DFT results

## HCl-covered Ge(100), 1.6 molecules/nm² adsorbed on the clean p(2×2) buckled-dimer reconstruction, lateral cell area of 1.28 nm²
r²SCAN+rVV10 results
remark: from a provisional projection
mean Cl-Ge ICOHP (added Cl bonded to 1 Ge): -6.11 eV
mean Cl-Ge bond order ICOBI (added Cl bonded to 1 Ge): 0.86